PBE gives AlB2-type MgB2 (space group P6/mmm) a ρ_calc of 2.64 g cm⁻³, an E_hull (compound itself excluded from the hull) of -14 meV per atom, a cohesive energy of 4.80 eV atom⁻¹ and a density of states at the Fermi level of 0.23 per eV per atom. Experimentally, it has a density of 2.62 g/cm³ (AlB2 type, powder, directly measured) and a cohesive energy of 323.3 kcal/mol, or 4.673 eV per atom (derived from the formation enthalpy).
r2SCAN+rVV10 gives Br4 F2 Rb2 Ta1 (space group C2/m) a maximum spin polarization of the current over all directions of 0.0 %, a maximum altermagnetic spin splitting of 0.00 eV and an average AM spin splitting of 0.000 eV.